Calculated properties

| Compound | Case | Theory | Remark | ΔE_r (each adsorbed species calculated separately) [eV] |
|---|---|---|---|---|
| the reaction Si2H6* → 2 SiH3* on Mo(110) precovered with 8.9 Cl per nm² | 1.12 nm² cell | RPBE//rev-vdW-DF2 | not checked against measurements; an adsorbed state may be short-lived; the layer rearranges into a higher form than its reference, and a lower one may exist | 2.04 |
| CoH(PF2)(PF3)(a) → CoH(PF2)(a) + PF3(a), CoAl(110), Al/Co termination | - | RPBE//rev-vdW-DF2 | this method puts whole depositions too far uphill | 0.02 |